{"compound": "orthorhombic BaGe2", "system": "potassium substituting for barium (9-fold site), 1/16 substitution", "method": "DFT-LDA", "calculated width of the largest electronic gap close to EF [eV]": 0.512, "calculated energy of the lowest unoccupied state relative to the highest occupied state [eV]": 0.000, "observed": "undoped BaGe2 (orthorhombic, Pnma): band gap = 1.0 eV"}
{"compound": "CsNa2TaSe3S", "space_group": "Cm, monoclinic", "method": "B1WC", "remark": "doubtful: it includes the strain energy of another functional's geometry", "excess enthalpy over a mechanical mixture of I-42m CsNa2TaS4 and I-42m CsNa2TaSe4 [meV/atom]": -1.107}
{"compound": "IrPtTe6", "space_group": "R-3", "method": "DFT (PBEsol)", "bulk modulus B [GPa]": 83}
{"compound": "IrGe (iridium germanide)", "space_group": "Pnma, orthorhombic", "system": "(100) surface, slab thickness = 11.1 Å", "method": "DFT (r2SCAN)", "remark": "doubtful", "density of states within about 0.2 eV of the Fermi energy [states/eV per atom]": 0.488}